Computed values

Compound; Space group; Theory; Result
hafnium zirconium oxide (HfZrO4); P2_1/c, No. 14; r2SCAN shifted to the HSE06 gap; "589 nm refractive index for polarization 33° off the c-axis 2.04; nb(589 nm) 2.04; RI at 589 nm (vibration direction 56° from a) 2.16"
mercury cadmium telluride (HgCdTe2); Cm, No. 8; r2SCAN+rVV10 shifted to the HSE06 gap; "RI at 589 nm (vibration direction 16° from a) 3.19; 589 nm refractive index for polarization 11° off the c-axis 3.21; nb(589 nm) 3.24"
potassium magnesium scandium sulfide (KMgScS3); P2_1/m, No. 11; r2SCAN+rVV10 shifted to the HSE06 gap; "RI at 589 nm (vibration direction 36° from a) 2.11; 589 nm refractive index for polarization 54° off the c-axis 2.26; nb(589 nm) 2.27"
BiTa2O6F; Imma; r2SCAN shifted to the HSE06 gap; "refractive index na at 589 nm 2.23; nb(589 nm) 2.24; refractive index along the c axis at 589 nm 2.19"